First-principles data

According to HSE06@PBE, the zinc-blende aluminum arsenide (110) surface (F-43m) (18.1 Å film) has an electron affinity of 4.18 eV. In the lab, AlAs (F-43m) shows an electron affinity of 3.5 eV (approximate value).
According to PBE+D4, a (001) slab of stishovite (silicon dioxide) (P4_2/mnm) (4.0 Å film) has an ionisation energy of 7.12 eV. In the lab, SiO2 (amorphous) shows an ionisation energy of 9.4 eV.
At the DFT (PBEsol) level, the (100) surface of Pt3Au2Cu (C2/m) (4.2 Å film) shows a mean nearest-neighbour distance of 2.657 Å, a distance between the top and bottom atomic planes of the slab of 3.002 Å and a minimum interatomic distance of 2.629 Å.
According to r2SCAN meta-GGA, a neutral hydrogen interstitial defect in Ge3 Si2 Sn1 (P3m1) (48-atom cell, from the pure elements) has a formation energy of 1.19 eV.
At the PBE+D3(BJ) level, neutral antisite sodium on the mercury sublattice in Hg1 Na2 O2 (I4/mmm) (25-atom cell, from the pure elements) (remark: doubtful: it includes the strain energy of another functional's geometry) shows a formation energy of 0.77 eV.
According to WC, the ordered In0.5Ga0.5Bi (001) surface (P-4m2) (9.6 Å film) (remark: doubtful: it includes the strain energy of another functional's geometry) has a surface energy of 0.33 J m-2.
According to MACE-MPA-0+D3(BJ) (machine-learned potential), InGaSe2 (P-3m1) has a C44 of 11.38 GPa and a Voigt-Reuss-Hill Poisson ratio ν_VRH of 0.270.
According to DFT (PBEsol), a 2D sheet of MoSe2 (molybdenum diselenide) (under -1% of biaxial strain in its plane) has an electron affinity of 3.78 eV.
At the DFT (PBE) level, Al2 Ni1 Ru1 (P4/mmm) shows a DOS within ~0.2 eV of E_F of 0.344 states/eV per atom and an average v_F of 5.354 10⁵ m/s.
At the HSE06 hybrid DFT level, ordered Sn0.5Si0.25Ge0.25O2 (Immm) shows a computed largest energy gap near the Fermi level of 3.439 eV and a computed electronic gap between occupied and empty levels of 3.439 eV.
According to DFT (PBEsol), a (010) slab of GeSe2 (germanium diselenide) (Fdd2) (9.8 Å film) has a computed direct band gap of 1.056 eV. Measurements on bulk GeSe2 (P21/c) find a band gap of 2.5 eV (crystalline).
At the DFT (PBE) level, the Al2 B3 Ga1 N3 P3 (10-10) surface (P31m) (14.3 Å film) shows a surface energy of 1.22 J m-2.